Task: estimate the HSE06 hybrid DFT result for complex of one oxygen vacancy and 2 fluorine atoms near the a-SiO2/a-InGaZnO4 interface (6.3 Å into the a-InGaZnO4 from interface 2) (remark: one site in one model; shallow levels aren't counted; its depth differs with its charge).
Answer: stable charge state q for any E_F in the a-InGaZnO4 gap 0.00 e